CH2N* → HCN* + H* on Ru(10-11) by harmonic transition-state theory on optB88-vdW//rev-vdW-DF2 (remark: the same calculation in rev-vdW-DF2 missed its lab check on barriers) => base-10 logarithm of the forward reaction rate constant in s⁻¹ at 200 °C 9.2, base-10 logarithm of the forward reaction rate constant in s⁻¹ at 300 °C 9.9, base-10 logarithm of the forward reaction rate constant in s⁻¹ at 400 °C 10.4, log10 kb (s⁻¹ per site, unit coverages) at 300 °C 6.8
reaction hfac* + O* → CF3C(O)CC(CF3)O* + OH* on Ir(111), hfac: hexafluoroacetylacetonate by harmonic transition-state theory on RPBE//rev-vdW-DF2 => log10 of the forward rate coefficient in s⁻¹ per surface site at 200 °C, for unit coverages of the reactants 6.8, log10 of the forward rate coefficient in s⁻¹ per surface site at 300 °C, for unit coverages of the reactants 8.0, log10 of the forward rate coefficient in s⁻¹ per surface site at 400 °C, for unit coverages of the reactants 8.9, log10 kb (s⁻¹ per site, unit coverages) at 300 °C 5.2
dissociation of Mo((CH3)3CN)2* into Mo((CH3)3CN)* and (CH3)3CN* on Mo(321) by harmonic transition-state theory on r²SCAN+rVV10//rev-vdW-DF2 (remark: the same calculation in rev-vdW-DF2 missed its lab check on barriers) => base-10 logarithm of the forward reaction rate constant in s⁻¹ at 200 °C 6.1, base-10 logarithm of the forward reaction rate constant in s⁻¹ at 300 °C 7.4, base-10 logarithm of the forward reaction rate constant in s⁻¹ at 400 °C 8.3, log10 kb (s⁻¹ per site, unit coverages) at 300 °C 6.0
elementary step TiH(CH3)Cl2* → Ti(CH3)Cl2* + H* on the Al-terminated (110) surface of γ-TiAl by harmonic transition-state theory on rev-vdW-DF2 (remark: this method missed its lab check on barriers) => base-10 logarithm of the forward reaction rate constant in s⁻¹ at 200 °C 8.9, base-10 logarithm of the forward reaction rate constant in s⁻¹ at 300 °C 9.8, base-10 logarithm of the forward reaction rate constant in s⁻¹ at 400 °C 10.4, log10 kb (s⁻¹ per site, unit coverages) at 300 °C 9.2
dissociation of adsorbed NH3 into adsorbed NH2 and H on the Al/Ir-terminated IrAl(110) surface by harmonic transition-state theory on rev-vdW-DF2 (remark: this method missed its lab check on barriers) => base-10 logarithm of the forward reaction rate constant in s⁻¹ at 200 °C 3.3, base-10 logarithm of the forward reaction rate constant in s⁻¹ at 300 °C 4.9, base-10 logarithm of the forward reaction rate constant in s⁻¹ at 400 °C 6.1, log10 kb (s⁻¹ per site, unit coverages) at 300 °C 2.5, log10 of the reactive sticking coefficient at 300 °C -3.1
reaction cyclo[CH(SiI3)CHCHCHCH]* → cyclo[CH(SiI2)CHCHCHCH]* + I* on Si-terminated Mo3Si(110) by harmonic transition-state theory on RPBE//rev-vdW-DF2 => base-10 logarithm of the forward reaction rate constant in s⁻¹ at 200 °C 7.4, base-10 logarithm of the forward reaction rate constant in s⁻¹ at 300 °C 8.3, base-10 logarithm of the forward reaction rate constant in s⁻¹ at 400 °C 9.0, log10 kb (s⁻¹ per site, unit coverages) at 300 °C 4.4, log10 of the reactive sticking coefficient at 300 °C -5.6
ligand dissociation step on Rh(111) (BH2OC(CF3)(CHC(CF3)(O))* → hfac* + BH2*), hfac: hexafluoroacetylacetonate by harmonic transition-state theory on r²SCAN+rVV10//rev-vdW-DF2 (remark: the same calculation in rev-vdW-DF2 missed its lab check on barriers; a bond is so stretched that an adsorbate may be little more than its pieces; the barrier may be far too high, as the path may not begin at the reactant's lowest pose; the slab's lower magnetic state isn't used) => base-10 logarithm of the forward reaction rate constant in s⁻¹ at 200 °C 5.2, base-10 logarithm of the forward reaction rate constant in s⁻¹ at 300 °C 6.6, base-10 logarithm of the forward reaction rate constant in s⁻¹ at 400 °C 7.5
reaction Mo((CH3)3CN)2(N(CH3)2)2(NH2)* → Mo((CH3)3CN)2(N(CH3)2)2(NH)* + H* on Mo/N-terminated β-Mo2N(001) by harmonic transition-state theory on r²SCAN+rVV10//rev-vdW-DF2 (remark: the same calculation in rev-vdW-DF2 missed its lab check on barriers) => base-10 logarithm of the forward reaction rate constant in s⁻¹ at 200 °C -0.6, base-10 logarithm of the forward reaction rate constant in s⁻¹ at 300 °C 2.0, base-10 logarithm of the forward reaction rate constant in s⁻¹ at 400 °C 3.8, log10 kb (s⁻¹ per site, unit coverages) at 300 °C 0.2
reaction SiF* + H* → HF* + Si* on Si-terminated hexagonal MoSi2(10-11) by harmonic transition-state theory on r²SCAN+rVV10//rev-vdW-DF2 (remark: the same calculation in rev-vdW-DF2 missed its lab check on barriers) => log10 of the forward rate coefficient in s⁻¹ per surface site at 200 °C, for unit coverages of the reactants -9.9, log10 of the forward rate coefficient in s⁻¹ per surface site at 300 °C, for unit coverages of the reactants -5.8, log10 of the forward rate coefficient in s⁻¹ per surface site at 400 °C, for unit coverages of the reactants -3.0, log10 kb (s⁻¹ per site, unit coverages) at 300 °C 7.9
dissociation of adsorbed CH3CC into adsorbed CH2CC and H on the Al/Sc-terminated Al3Sc(111) surface by harmonic transition-state theory on optB88-vdW//rev-vdW-DF2 (remark: the same calculation in rev-vdW-DF2 missed its lab check on barriers) => base-10 logarithm of the forward reaction rate constant in s⁻¹ at 200 °C 4.1, base-10 logarithm of the forward reaction rate constant in s⁻¹ at 300 °C 5.8, base-10 logarithm of the forward reaction rate constant in s⁻¹ at 400 °C 6.9, log10 kb (s⁻¹ per site, unit coverages) at 300 °C 7.3
the reaction SiH2SiH2* → 2 SiH2* on Si-terminated C54-TiSi2(111) by harmonic transition-state theory on r²SCAN+rVV10//rev-vdW-DF2 (remark: the same calculation in rev-vdW-DF2 missed its lab check on barriers; the saddle has no imaginary mode on a rigid slab) => base-10 logarithm of the forward reaction rate constant in s⁻¹ at 200 °C 9.6, base-10 logarithm of the forward reaction rate constant in s⁻¹ at 300 °C 10.1, base-10 logarithm of the forward reaction rate constant in s⁻¹ at 400 °C 10.4, log10 kb (s⁻¹ per site, unit coverages) at 300 °C 8.0
CH3NC* + O* → CH2NC* + OH* on Ni(111) by harmonic transition-state theory on r²SCAN+rVV10//rev-vdW-DF2 (remark: the same calculation in rev-vdW-DF2 missed its lab check on barriers) => log10 of the forward rate coefficient in s⁻¹ per surface site at 200 °C, for unit coverages of the reactants 1.9, log10 of the forward rate coefficient in s⁻¹ per surface site at 300 °C, for unit coverages of the reactants 3.6, log10 of the forward rate coefficient in s⁻¹ per surface site at 400 °C, for unit coverages of the reactants 4.8, log10 kb (s⁻¹ per site, unit coverages) at 300 °C 8.0